Ca2GaAl (space group Cmcm), lead replacing gallium, 1 in 8 by r2SCAN → lattice constant a 9.302 Å, lattice constant b 7.690 Å, lattice constant c 5.582 Å, mean distance from the doped site to its 2 nearest neighbours 2.913 Å, change in volume per atom 1.536 %
Cr23C6 (space group Fm-3m), gold replacing chromium (4-fold site), 1 in 23 by r2SCAN → lattice constant a 10.54 Å, mean distance from the doped site to its 4 nearest neighbours 2.590 Å, change in volume per atom 1.545 %
InGaN2 (space group Cm) by r2SCAN → lattice constant a 22.48 Å, lattice constant b 3.349 Å, lattice constant c 5.877 Å
ThTl2Au2Te4 (space group C2/m), zinc replacing thallium, 1 in 8 by PBEsol → lattice constant a 17.00 Å, lattice constant b 4.570 Å, lattice constant c 8.214 Å, change in volume per atom 0.150 %
CdHg2SeTe2 (space group Imm2) by r2SCAN → lattice constant a 4.563 Å, lattice constant b 4.566 Å, lattice constant c 19.18 Å
Pb8STe7 (space group P-1) by HSE06 → lattice constant a 4.561 Å, lattice constant b 7.899 Å, lattice constant c 15.78 Å
Ti2Ag3 (space group I4/mmm) by r2SCAN → lattice constant a 3.402 Å, lattice constant c 14.86 Å, density 8.097 g/cm³, mean distance to the nearest neighbour 2.827 Å, mean distance from Ag to its 10 nearest neighbours 2.857 Å
Ti4C3Ge (space group P63/mmc), indium replacing germanium, 25% In by r2SCAN → lattice constant a 3.094 Å, lattice constant c 23.05 Å, mean distance from the doped site to its 12 nearest neighbours 3.058 Å, change in volume per atom 1.761 %